With BEEF-vdW on rev-vdW-DF2 geometries, we obtain for an ordered monolayer of the thiol C8H18S (R-SH → RS* + H*, R = octyl, H* on a surface anion) on bare monoclinic HfO2(001) substrate (remark: this kind of calculation missed its lab check; at one density or more, includes a rearrangement of the surface) a preferred areal density based on per-molecule energy (2.53 versus 3.79) of 2.53 molecules/nm². With DFT-HSE06, we obtain for H_i point defect near the interface of a-HfO2 on a-InGa3Zn2O8 (depth of 6.0 Å in amorphous HfO2 from interface 2, 1 O neighbor(s) in charge state +1, 2 Hf neighbor(s) in charge state -1) (remark: one site in one model; this method missed its lab check) an a_iso (1H, atom with the most spin, q = 0) of 1053.9 MHz.